DFT results

Task: estimate the rev-vdW-DF2 result for TiI4 adsorbed on Al-terminated Al3Ti(110) precovered with 6.4 I per nm² (1.4 nm² cell) (remark: the layer has a lower arrangement that the search missed).
Answer: r(Ti–I) within the adsorbate 2.55 angstrom